Ga3VO7 [R3m, No. 160] by r2SCAN => shear modulus 58.2 GPa, tensile modulus 155 GPa, Poisson ratio 0.33, mass per unit volume 4.73 g/cc, inverse volume compressibility 152 GPa, universal anisotropy index A^U 0.06
Nb3V3Sb2 [R32] by r2SCAN => shear modulus 83.3 GPa, tensile modulus 216 GPa, Poisson ratio 0.30, mass per unit volume 8.40 g/cc, inverse volume compressibility 180 GPa, universal anisotropy index A^U 0.33
La2GeS [I41/amd, No. 141] by r²SCAN+rVV10 => shear modulus 41.4 GPa, tensile modulus 103 GPa, Poisson ratio 0.25, mass per unit volume 5.67 g/cc, inverse volume compressibility 69.0 GPa, universal anisotropy index A^U 0.94
Gd5Ir2 [C2/c, No. 15] by r2SCAN => shear modulus 23.6 GPa, tensile modulus 63.1 GPa, Poisson ratio 0.34, mass per unit volume 10.3 g/cc, inverse volume compressibility 63.8 GPa, universal anisotropy index A^U 0.46
Ag2GaAlSe4 [I-4, No. 82] by r²SCAN+rVV10 => shear modulus 15.0 GPa, tensile modulus 41.6 GPa, Poisson ratio 0.38, mass per unit volume 5.35 g/cc, inverse volume compressibility 59.8 GPa, universal anisotropy index A^U 0.60
Sr3Al2Ge4 [C2/m, No. 12] by r2SCAN => shear modulus 37.1 GPa, tensile modulus 89.7 GPa, Poisson ratio 0.21, mass per unit volume 4.56 g/cc, inverse volume compressibility 50.8 GPa, universal anisotropy index A^U 0.55
Mn4ZnSiC2 [P-6m2, No. 187] by r2SCAN => shear modulus 86.5 GPa, tensile modulus 222 GPa, Poisson ratio 0.28, mass per unit volume 6.41 g/cc, inverse volume compressibility 169 GPa, universal anisotropy index A^U 0.08
HfNb3Sn2C2 [P3m1, No. 156] by r2SCAN => shear modulus 77.6 GPa, tensile modulus 201 GPa, Poisson ratio 0.30, mass per unit volume 9.21 g/cc, inverse volume compressibility 165 GPa, universal anisotropy index A^U 0.33
Cr2Pd6Au [Fmmm, No. 69] by r2SCAN => shear modulus 56.8 GPa, tensile modulus 153 GPa, Poisson ratio 0.34, mass per unit volume 11.5 g/cc, inverse volume compressibility 164 GPa, universal anisotropy index A^U 1.2
BiNiO3 [R3, No. 146] by r²SCAN+U => shear modulus 60.4 GPa, tensile modulus 158 GPa, Poisson ratio 0.31, mass per unit volume 8.52 g/cc, inverse volume compressibility 133 GPa, universal anisotropy index A^U 0.19
MgMnSnO4 [Imma, No. 74] by r²SCAN+U => shear modulus 62.6 GPa, tensile modulus 164 GPa, Poisson ratio 0.31, mass per unit volume 5.11 g/cc, inverse volume compressibility 142 GPa, universal anisotropy index A^U 0.55
Sr3PdIn3Sn2 [P-62m, No. 189] by r2SCAN => shear modulus 29.3 GPa, tensile modulus 72.3 GPa, Poisson ratio 0.23, mass per unit volume 6.25 g/cc, inverse volume compressibility 45.4 GPa, universal anisotropy index A^U 0.29